First-principles data

We ran DD-PBE0 on the F-for-O substitution in amorphous In-Ga oxide with 1 In to every 5 Ga (O position with first-shell Ga at 1.85, 1.85, 1.89 Å in the undefected host, EF at the CB minimum, (1/2)F2 and (1/2)O2 as energy references) (remark: a learned potential made the glass; not checked against measurements; one site in one model) and found that its energy of formation for charge state +1 is 0.64 eV.
We ran PBEsol ΔSCF on r2SCAN geometries on a Hf atom (bonded to 6 O at 1.99 to 2.24 Å and 1 Cl at 2.90 Å; bonded to the added Cl; 3.0 Å into the amorphous HfO2 from the electrode's outer plane) at Cl on N's site (in the electrode's outer plane) in a stack of TiN(001)/a-HfO2/TiN(001) stack with 5.2 extra O atoms per nm² (remark: atoms' shifts narrowly missed their lab check; one small model of the interface; the stack has a lower, rebuilt form; includes a wider rearrangement of the stack; atoms move off their sites; the frozen core made Hf's shifts 21% too large in test molecules) and found that its Hf 4f binding energy shift with respect to the same atom without the defect is 0.05 eV, its initial-state term of ΔEB(Hf 4f) relative to the same atom in the defect-free model is 0.04 eV and its final-state term of ΔEB(Hf 4f) relative to the same atom in the defect-free model is 0.01 eV.
When tricarbonyl(1,3-cyclohexadiene)ruthenium adsorbed on OH-terminated amorphous SiO2 (4.1 OH nm⁻²) (1.45 nm² supercell) is calculated with transition-state theory on HSE06-D3(BJ)//r2SCAN+rVV10 (remark: not checked against measurements; one patch of a glass that a learned potential made; the slab has a lower form), the activation energy for molecular desorption from the Arrhenius equation at 250 °C is 0.93 eV, the log10 k_des (k_des in s⁻¹) for desorption of the intact molecule at 150 °C is 7.9, the log10 k_des (k_des in s⁻¹) for desorption of the intact molecule at 250 °C is 10.1, the log10 k_des (k_des in s⁻¹) for desorption of the intact molecule at 350 °C is 11.5 and the log10 k_des (k_des in s⁻¹) for desorption of the intact molecule at 450 °C is 12.5.
We ran B3LYP-D4/C-PCM on cleavage of the Si–C bond in Si(OH)3-CH3, a molecular model of low-k organosilicate glass, by the NH2O⁻ ion in water (with 3 extra explicit water molecules and 1 M etchant, via an associative route) (remark: this method missed its lab check; B3LYP-D4 and ωB97M-V disagree, so the saddle may be misplaced) and found that its ΔG at 25 °C from the lower to the upper of the two points defining the ωB97M-V barrier is 170.6 kJ/mol.
We ran r2SCAN-D4//ωB97X-D3(BJ) on gaseous Ni(CO)3(py) (name: tricarbonyl(pyridine)nickel) (remark: not checked against measurements) and found that its adiabatic electron affinity (AEA) is 0.56 eV and its E(neutral) − E(anion) at the anion's equilibrium geometry is 0.56 eV.
When GaAs (F-43m) with S on 3.7% of the As sites (8.1×10²⁰ cm⁻³) (periodic array of neutral dopants, at the undoped r2SCAN lattice, no spin-orbit coupling) is calculated with TASK on r2SCAN geometries (remark: not checked against measurements), the undoped-host L-valley offset EL − Ec is 0.337 eV and the dopant-induced change in the L-valley offset from the conduction band edge is 0.112 eV.
We ran HSE06-D3(BJ)//r2SCAN+rVV10 on the reaction In(CH3)3(g) → In(CH3)2* + CH3* (dissociative adsorption) at two bonded surface atoms (bare Si and bare Si) on Si(110) surface with its remaining dangling bonds terminated by H (1.25 nm² surface cell) (remark: not checked against measurements) and found that its adsorption energy of the reactant before it reacts (negative values mean binding) is -0.90 eV and its energy change on going from the separated reactants to the product is -3.38 eV.
We ran r2SCAN-D4//ωB97X-D3(BJ) on the gas-phase ion-pair formation e⁻ + ZnCl(NMe2) → Zn(NMe2)⁺ + Cl⁻ + e⁻ (remark: not checked against measurements) and found that its Eth (thermochemical, 0 K) is 8.13 eV.
When a short-circuited W(110)/Hf0.5Zr0.5O2(001)/W(110) capacitor with a polar Pca2_1 film (8 cation planes thick, ordered alloy, bcc W strained to fit the film, abrupt single-domain model, polarization counted from cubic fluorite, with Ta in place of all the outermost cations and 1/2 O added for each outermost cation at its top interface, polarized toward the top interface, at the interface that the polarization points toward) is calculated with r2SCAN+rVV10 (remark: not checked against measurements), the distance between the film's outermost cation plane and the first electrode plane is 2.56 angstrom, the buckling of the interfacial electrode plane is 0.38 angstrom, the net Bader charge on the half of the electrode adjacent to the interface is 2.88 e/nm², the mean Bader charge q_Bader of the film's outermost O is -1.21 e and the height of the film's outermost O atom relative to its last cation plane is 1.00 angstrom.
When a vacancy of Mo in free-standing monolayer MoS2 (2H) under 2% biaxial tension is calculated with DFT-HSE06 (remark: a charge is only barely stable), the stable charge state, max. is 1 e and the most negative thermodynamically stable charge is -1 e.
We ran DFT-r2SCAN on Ru_i in a-SiCN:H ([H] = 21 at.%) (charge q = +2, EF − E_VBM = Eg/2, mean of the per-cell minimum-energy sites) (remark: not checked against measurements; the glass is a bond-switching model; charge or spin leaves the guest in some cells; the guest binds to a flaw of the glass in some cells; the glass settled further in some cells) and found that its formation energy with μ_Ru = E(bulk Ru) is 3.13 eV and its E_sol vs. isolated Ru atom is -3.14 eV.
When the gas-phase reaction TiCp(OMe)3 + NH3 → Ti(NH2)(OMe)3 + CpH is calculated with transition-state theory on ωB97M-V//PBE0-D3(BJ) (remark: not checked against measurements; the barrier from the reactants' complex may be much higher), the base-10 logarithm of the per-molecule reaction rate in s⁻¹ at 200 °C and p(co-reactant) = 100 Pa is -11.1, the base-10 logarithm of the per-molecule reaction rate in s⁻¹ at 300 °C and p(co-reactant) = 100 Pa is -8.7 and the base-10 logarithm of the per-molecule reaction rate in s⁻¹ at 400 °C and p(co-reactant) = 100 Pa is -7.0.